crystal  system  method  remark  Arrhenius activation energy of molecular desorption (250 °C) [eV]  log10 of the prefactor of molecular desorption in s⁻¹ (250 °C)  log10 of the rate constant of molecular desorption in s⁻¹ (150 °C)  log10 of the rate constant of molecular desorption in s⁻¹ (250 °C)  log10 of the rate constant of molecular desorption in s⁻¹ (350 °C)
amorphous SiO2 with 4.1 OH per nm²  Mo(CO)6 adsorbed on a full inhibitor layer of 2,2,6,6-tetramethyl-3,5-heptanedione (enol) (bound by Hthd + OH* → C11H19O2* + H2O; 1.4 per nm²), 1.45 nm² cell  transition-state theory on r²SCAN+rVV10  not checked against measurements; one patch of a glass that a learned potential made; the reference layer relaxed to a lower form; the slab has a lower form; with estimated vibrations  0.43  16.4  11.3  12.3  12.9